When the (100) facet of Ga2CoGd (Cmmm, orthorhombic) is calculated with r²SCAN, the WF is 4.12 eV.
We ran r²SCAN on the (111) facet of VCu3Se4 (P-43m, cubic) (remark: may be polar) and found that its surface formation energy is 0.61 J/m².
When SnMoF5 (C2/c) is calculated with r²SCAN+U, the theoretical Eg (direct) is 3.72 eV.
When the (10-12) surface of La2GdO3 (P-3m1) is calculated with r²SCAN+rVV10, the WF is 2.57 eV.
We ran LDA on antiperovskite CdNi3N and found that its G-modulus is 83 GPa and its modulus of elasticity in tension is 223 GPa.
When ScV2O6 (C2/m) is calculated with r²SCAN+U, the G-modulus is 74 GPa and the modulus of elasticity in tension is 189 GPa.
We ran HSE06 on CaGe4O9 (P321) (carriers: electrons) and found that its HSE06 electron effective mass along the lightest direction is 0.37 m0, its HSE06 electron effective mass along the heaviest direction is 0.40 m0, its assured electron density-of-states effective mass (HSE06) is 0.38 m0, its electron complexity factor (HSE06) is 1, its assured Nv*K* for electrons (HSE06) is 1 and its minimum vertical separation between the two lowest conduction bands near the CBM (HSE06) is 1.77 eV.
When the (001) facet of CoNi8Tl7Na8F48 (P312, trigonal) is calculated with r²SCAN, the surface formation energy is 0.30 J/m².
When monoclinic MoGd2O6 is calculated with r²SCAN+U, at 300 K with vibrations, the atomic volume at 300 K with phonon contributions (r2SCAN+U) is 13.37 Å³/atom.
We ran PBE0 on Nb2ZnBa3O9 (P-3m1, trigonal) and found that its theoretical band gap is 5.19 eV.
We ran r²SCAN+rVV10 on ordered InAs0.875P0.125 (F-43m, cubic) and found that its E_f is -0.36 eV atom⁻¹.
When the (100) surface of Y8Pd7AgBi8 (F-43m) is calculated with r²SCAN, the surface formation energy is 0.97 J/m².
We ran r²SCAN+rVV10 on a neutral lead-site vacancy in Pb3As2 (R-3m, rhombohedral) (Pb-rich regime) and found that its formation energy E_f is 0.97 eV.
When GaBi5Ag18Se18 (P3, trigonal) (spin-restricted) is calculated with r²SCAN+rVV10, the mass per unit volume is 7.32 g/cm^3 and the E_coh is 3.09 eV atom⁻¹.
We ran G0W0 from r²SCAN on SrBeAsO4F (Cc, monoclinic) and found that its theoretical G₀W₀ quasiparticle band gap is 7.91 eV.
We ran r²SCAN on interstitial Mn in Ba2Y2O5 (C2/m) (remark: for that concentration alone, with the framework broken) and found that its binding energy (BE) of one additional Mn atom is -3.29 eV.
We ran r²SCAN on InAgK (Cmcm, orthorhombic) and found that its atomic volume is 29.9 Å³/atom.
We ran r²SCAN on a neutral oxygen-site vacancy in Nb5LiO8 (P2_1/c, monoclinic) (O-rich regime) and found that its formation energy E_f is 5.24 eV.
When Be8TiSi7As4P12 (P1, triclinic) is calculated with HSE06, the magnetization M is 0.00 Bohr magnetons per atom.
When W2AgYO8 (C2/m, monoclinic) is calculated with r²SCAN+rVV10, the particle elongation (Gibbs–Wulff construction) is 1.26, the equilibrium crystal shape (ECS) flatness is 1.01, the surface area fraction of the dominant form on the equilibrium crystal shape is 53 %, the area-weighted mean surface energy from the Wulff construction is 0.81 J/m², the energy of formation of a 5 nm nanocrystal is -2.421 eV atom⁻¹ and the ECS sphericity is 0.862.
When orthorhombic LaGaO3 (Pnma) is calculated with r²SCAN0, the magnetization M is 0.00 Bohr magnetons per atom.
When ZnBa2P2 (Ibam, orthorhombic) is calculated with DD-r²SCANH with spin-orbit coupling, the smallest vertical gap relative to the band gap Eg, both from DD-r2SCANH is 0.13 eV.
We ran r²SCAN+rVV10 on InLa4Te3 (I4/mmm, tetragonal) and found that its E_f is -1.55 eV atom⁻¹.
We ran r²SCAN on IrSn11Ba4O16 (P1, triclinic) and found that its theoretical band gap is 1.02 eV.
We ran r²SCAN on the (0001) facet of Ga35FeN36 (P3m1, trigonal) (remark: may be polar) and found that its surface formation energy is 2.69 J/m².
When the (100) facet of AlInCu2SeS3 (P1, triclinic) is calculated with r²SCAN+rVV10, the surface formation energy is 0.65 J/m².
When Zr2PTe (R3m, rhombohedral) is calculated with r²SCAN, the atomic volume is 21.6 Å³/atom.
We ran r²SCAN+U on V4BaO9 (P2/c, monoclinic) and found that its E_f is -2.67 eV atom⁻¹.
We ran derived from HSE06, and from the study of doping limits (r²SCAN, against HSE06's band edges) on chalcopyrite GaCuTe2 (I-42d, tetragonal) and found that its width of the Fermi-level window between the doping limits is 1.08 eV.
When the (001) facet of Hf11N12 (P-1, triclinic) is calculated with PBEsol, the surface formation energy is 1.49 J/m².
We ran r²SCAN on the (112) facet of Pd6TaHf (P4/mmm, tetragonal) and found that its WF is 4.74 eV.
We ran r²SCAN on Pd42B18S (P3, trigonal) (spin-restricted) and found that its atomic volume is 13.1 Å³/atom.